formula & system & method & remark & result \\
\hline
adsorbed Al(C$_2$H$_5$)(acac) on Ni$_2$Al$_3$(10-11) with Al termination & acac: acetylacetonate & RPBE//rev-vdW-DF2 & the same calculation in rev-vdW-DF2 missed its lab check & E$_f$ (vs. Al(s), CH$_4$(g), H$_2$O(g), H$_2$(g)) 5.27 eV \\
RuCl2 on Al/Ru-terminated RuAl(110) & - & RPBE//rev-vdW-DF2 & the same calculation in rev-vdW-DF2 missed its lab check & ΔE$_f$ (vs. Ru(s), HCl(g), H$_2$(g)) -0.61 eV \\